Simulation summary

[r2SCAN shifted to the HSE06 gap] Ac2F5I [Immm, #71]: refractive index at long wavelengths = 1.74, electronic permittivity = 3.03, refractive index at 589 nm = 1.77, birefringence at long wavelengths = 0.089, birefringence at 589 nm = 0.099, Abbe number = 41